Simulation summary

Nb5Ge (space group Cmmm)
functional: r2SCAN
states at the Fermi level per eV per atom of its element (Nb 4d): 0.68
states at the Fermi level per eV per atom of its element (Ge 4s): 0.026
states at the Fermi level per eV per atom of its element (Ge 4p): 0.29

Ba2Pd2Al (space group R-3m)
functional: r²SCAN+rVV10
electrons per atom (filled shells, Ba 5p): 6.0
band centre from the Fermi level (filled shells, Ba 5p): -14.29 eV
electrons per atom (filled shells, Pd 4d): 9.5
band centre from the Fermi level (filled shells, Pd 4d): -3.31 eV
electrons per atom (filled shells, Al 3p): 2.3
band centre from the Fermi level (filled shells, Al 3p): -2.82 eV

Hg2PCl2 (space group C2/m)
functional: r²SCAN+rVV10 shifted to the HSE06 gap
refractive index at 589 nm (nearly perpendicular to the bc plane): 2.54
refractive index at 589 nm (along b): 2.64
refractive index at 589 nm (at 9° from c): 2.67

hexagonal CaAl2O4
functional: r2SCAN
electron density of states mass: 0.45 m_e
effective density of conduction states at 300 K: 7.5e+18 per cm³
distance to the next conduction band: 1.95 eV
hole mass: 3.8 m_e
hole density of states mass: 3.7 m_e
effective density of valence states at 300 K: 1.8e+20 per cm³